DFT results

Within harmonic transition-state theory on optB88-vdW//rev-vdW-DF2, the transfer of one hydrogen atom from adsorbed Mo(NH2)(OH) to the Mo/N-terminated β-Mo2N(001) surface to leave adsorbed Mo(NH)(OH) (remark: the same calculation in rev-vdW-DF2 missed its lab check on barriers; the program warned about an electronic state) is found to have a decadic logarithm of the forward rate coefficient in s⁻¹ at 200 °C of 2.3, a decadic logarithm of the forward rate coefficient in s⁻¹ at 300 °C of 4.3, a decadic logarithm of the forward rate coefficient in s⁻¹ at 400 °C of 5.6 and a log10 of the reverse rate constant in s⁻¹ at 300 °C, per site at unit coverages of 1.4.
Within harmonic transition-state theory on optB88-vdW//rev-vdW-DF2, CH2OH(a) → CH2(a) + OH(a) on the Si-terminated (111) surface of TiSi2 with the C54 structure (remark: the same calculation in rev-vdW-DF2 missed its lab check on barriers) is found to have a decadic logarithm of the forward rate coefficient in s⁻¹ at 200 °C of 6.0, a decadic logarithm of the forward rate coefficient in s⁻¹ at 300 °C of 7.3, a decadic logarithm of the forward rate coefficient in s⁻¹ at 400 °C of 8.2 and a log10 of the reverse rate constant in s⁻¹ at 300 °C, per site at unit coverages of -2.4.
Within HSE06, the Ge(Si)-Vac(N) complex in beta-silicon nitride [P6_3/m, No. 176] (charge 0, spin 1/2, on the N site with 3 Si at a mean 1.73 Å, about Cs symmetry, nucleus: N with 2 Si at 1.72 Å and 1 Ge at 1.95 Å, 3.02 Å from the atom with the most spin) is found to have a p-projected spin magnetization within the atom's PAW sphere of 0.024 electrons.
Within optB86b-vdW on r²SCAN geometries, vacancy-assisted Co migration in WSi2 (tungsten disilicide) [I4/mmm, No. 139] (W-substitutional, in a pair with V_W, rich limits at Δμ_i = 0 or zero vacancy formation energy, whichever is reached first, without other compounds) (remark: the same calculation in r2SCAN missed its lab check; may not be converged with the cell's size; an upper bound; diffusion in real samples may be far faster) is found to have an activation energy of diffusion with equilibrium vacancies, W-rich of 8.86 eV and an activation energy of diffusion with equilibrium vacancies, Si-rich of 7.94 eV.
Within one-shot HSE06 on r²SCAN+rVV10 orbitals and geometries, a free-standing (101) film of 5 cation layers cut from tetragonal (P42/nmc) Hf0.5Zr0.5O2 (indexed on a 3.6 × 3.6 × 5.2 Å cell, Hf and Zr in alternate planes, with 1 HF taken up on each face per 45 Å² cell) (remark: not checked against measurements) is found to have a surface formation energy (mean of both faces, relative to the crystal and free HF at 0 K) of 0.4 J m-2, an energy with respect to the bulk monoclinic (P21/c) phase and isolated HF at 0 K of 234.0 meV per cation, a bulk energy difference ΔE, parent phase minus monoclinic (P21/c) phase of 125.9 meV per cation and an average adsorption energy E_ads per HF molecule, referenced to the clean slab (negative if favourable) of -2.239 eV.
H⁻ formation from gaseous NH3 by electron-induced ion-pair dissociation, leaving NH2⁺ was studied in B2GP-PLYP-D3(BJ)//ωB97X-D3(BJ) (remark: not checked against measurements), where its thermodynamic threshold (T = 0 K) equals 15.02 eV.
Within optB88-vdW on rev-vdW-DF2 geometries, an ordered monolayer of the alcohol C8H18O (R-OH → RO* + H*, R = octyl, H* on a surface anion) on bare anatase TiO2(101) slab (grafting density 2.58 molecules/nm², 1 per simulation cell) (remark: not checked against measurements; protons moved, so the layer isn't quite the equation's product) is found to have a reaction energy per molecule relative to the uncoated surface and gas-phase molecules (negative = favorable) of -1.86 eV.
Within transition-state theory on optB88-vdW//r²SCAN+rVV10, the reaction MoOF4 → MoOF3* + F* at a full inhibitor layer of acetic acid (bound by AcOH + OH* → C2H3O2* + H2O; 3.4 per nm²) on OH-terminated amorphous SiO2 (4.1 OH nm⁻²) (1.45 nm² surface unit cell, gas-phase pressure of 10 Pa) (remark: not checked against measurements; one patch of a glass that a learned potential made; the slab has a lower form; with estimated vibrations) is found to have a log10 of the first-order rate constant for reaction of the adsorbed species, in s⁻¹, at 400 °C of 0.7.
gaseous Al(CH3)ClI (10 Pa in 100 Pa N2) was studied in unimolecular rate theory on CCSD(T)//PBE0-D3(BJ) (remark: the same calculation in ωB97M-V missed its lab check on main-group rates), where its log10 of the upper-bound overall first-order rate of one-step unimolecular decomposition in s⁻¹ at 100 °C equals -30.1, its log10 of the upper-bound overall first-order rate of one-step unimolecular decomposition in s⁻¹ at 200 °C equals -20.1, its log10 of the upper-bound overall first-order rate of one-step unimolecular decomposition in s⁻¹ at 300 °C equals -13.7, its log10 of the upper-bound overall first-order rate of one-step unimolecular decomposition in s⁻¹ at 400 °C equals -9.3 and its temperature giving an upper bound of 0.01 s⁻¹ on the total first-order rate constant for one-step unimolecular decomposition equals 705 °C.
the aqueous cleavage of the Ge-Ge bond of Ge(GeH3)(OH)2-GeH3 (a cluster model of germanium) by two HF (reactants plus 3 explicit H2O, preformed etchant complex conc. 1 M, associative mechanism) was studied in r²SCAN-D4/SMD//B3LYP-D4 (remark: this method missed its lab check; in ωB97M-V/SMD it lies below a neighboring minimum, so is no barrier from that side), where its Gibbs free energy of the first transition state (Ge-F bond formation and 2 H transfers) relative to the separated reactants at 25 °C equals 39.4 kJ/mol.
the gas-phase abstraction Pt(acac)2 + H → Pt(CH3C(O)CHC(CH2)O)(acac) + H2 (acac: acetylacetonate) was studied in ωB97X-D3(BJ), where its C–H bond distance (reacting bond, first reactant) equals 1.10 Å, its Mayer bond order of the reacting C-H bond in the first reactant equals 0.96, its q(Pt) (Hirshfeld, reactant 1) equals 0.34 e and its q(C) at the reaction center of reactant 1 (Hirshfeld) equals -0.11 e.
Within ωB97X-D3(BJ), gaseous GeBrI2⁻ (singlet, anion of: bromodiiodogermyl radical) is found to have a harmonic frequency ω_1 (of 6 modes, lowest first) of 60 1/cm, a harmonic frequency ω_2 (of 6 modes, lowest first) of 68 1/cm, a harmonic frequency ω_3 (of 6 modes, lowest first) of 90 1/cm, a harmonic frequency ω_4 (of 6 modes, lowest first) of 204 1/cm, a harmonic frequency ω_5 (of 6 modes, lowest first) of 211 1/cm and a harmonic frequency ω_6 (of 6 modes, lowest first) of 246 1/cm.
Nb [Im-3m] (r2SCAN structure) was studied in r²SCAN + spin-orbit coupling + Boltzmann transport with a constant mean free path (remark: not checked against measurements), where its transverse Lorentz-force magnetoresistance Δρ/ρ (mean over three axes, B × MFP = 100 T nm) equals 0.17 %, its transverse Lorentz-force magnetoresistance Δρ/ρ (mean over three axes, B × MFP = 1000 T nm) equals 9.2 %, its longitudinal orbital MR (three-axis average, field × mean free path = 100 T nm) equals 0.079 % and its longitudinal orbital MR (three-axis average, field × mean free path = 1000 T nm) equals 2.9 %.
zinc-blende-type AlN alloyed with Mg and Ta at cation fractions of 25% and 12.5%, respectively (fully relaxed, single Al30Mg12Ta6N48 SQS) was studied in r²SCAN+rVV10, where its mean q_B(Al) equals 2.48 e, its mean q_B(Ta) equals 2.46 e, its mean q_B(Mg) equals 1.69 e and its mean q_B(N) equals -2.28 e.
Within rev-vdW-DF2, cyclo[C(CH2)CHCHCHCH] adsorbed on Ni-terminated δ-Ni2Si(100) (axes b < a < c) is found to have a ZPE change on adsorption of -0.02 eV, a net QTAIM charge on the adsorbate of -0.39 e, an adsorbate-induced work function change, one adsorbate per 1.05 nm² of -0.71 eV and a harmonic ν_max of the adsorbate of 3107 1/cm.
Within ωB97X-D3(BJ), gaseous SiEt(NMe2)2⁺ (singlet, cation of: bis(dimethylamido)(ethyl)silicon) is found to have a center–ligand internuclear distance R(Si–C) of 1.841 Å, a center–ligand internuclear distance R(Si–N) of 1.657 Å, a narrowest C–Si–N angle of 119 degrees, a largest C–Si–N bond angle of 121 degrees and a nitrogen–silicon–nitrogen angle of 120 degrees.
the aqueous-phase conversion of [SbCl(OH)5]⁻ to [SbOCl(OH)4]²⁻ with release of H⁺ was studied in PBE0-D3(BJ)/SMD//B3LYP-D4 with 12 explicit outer waters (remark: the same calculation in ωB97M-V/SMD missed its lab check; the method's mean absolute error on like measurements is 2.2 log units), where its ionisation constant pKa at 25 °C equals 11.0.
CH3CH2CH2CH3(ads) → CH3CH2CH2CH2(ads) + H(ads) on TiN(100) with mixed N/Ti termination was studied in optB88-vdW//rev-vdW-DF2 (remark: not checked against measurements), where its reaction energy with each species adsorbed separately equals 0.98 eV.
the cleavage of one H atom from adsorbed CH3NCH to form CH3NC* and H* on the Sc/Si termination of ScSi(010) (axes chosen so that c < a < b) was studied in optB88-vdW//rev-vdW-DF2 (remark: the same calculation in rev-vdW-DF2 missed its lab check), where its activation energy from the adsorbed reactant equals 0.78 eV.
Within optB88-vdW//rev-vdW-DF2, the CH2OH adsorbate on the Co/Si-terminated CoSi2(110) facet (remark: the same calculation in rev-vdW-DF2 missed its lab check) is found to have an energy of formation from CH4(g), H2O(g) and H2(g) of 0.73 eV.
Cr(Si) in 4H-silicon carbide (4H polytype, charge -2, spin 2, on the quasi-cubic site of Si, about C3v symmetry, nucleus: C with 3 Si at 1.83 Å and 1 Cr at 2.05 Å, 2.05 Å from the atom with the most spin) was studied in r²SCAN on HSE06 geometries (remark: in a test radical the isotropic part was over 25% off the all-electron value), where its isotropic ¹³C hyperfine coupling constant equals -11.2 MHz and its b(¹³C) (where A∥ = a + 2b) equals -0.43 MHz.
Within r²SCAN + a wind-force scattering model, the jump of one solute Ti atom into a neighboring Cu vacancy in Cu [Fm-3m] (2.53 Å jump with fractional vector 0, 0.5, 0.5) (remark: this method missed its lab check) is found to have an electromigration wind-force coefficient K, Z*_wind × ρ, with j parallel to the jump vector (negative = force in the direction of electron flow) of -320 μΩ-cm.
A surface Al atom (bonded to 3 O, and to O of the adsorbate; 0.4 Å above the adsorbate-free surface's top heavy atom) beside adsorbed atomic O on pristine α-Al2O3(0001) (surface coverage 0.73 nm⁻²) was studied in r²SCAN ΔSCF on r²SCAN+rVV10 geometries (remark: its calibration, in a metal, may not carry over), where its Al 2p3/2 binding energy (referenced to the vacuum level of the adsorbate-free surface, calibrated to one measured line) equals 78.95 eV.
Within a collision-limit estimate on PBE0-D3(BJ), the gas-phase reaction YCl2(NCO) → YCl2 + NCO (remark: not checked against measurements) is found to have a log10 of an upper bound on the high-pressure rate constant in s⁻¹ at 200 °C of -37.8, a log10 of an upper bound on the high-pressure rate constant in s⁻¹ at 300 °C of -28.0 and a log10 of an upper bound on the high-pressure rate constant in s⁻¹ at 400 °C of -21.1.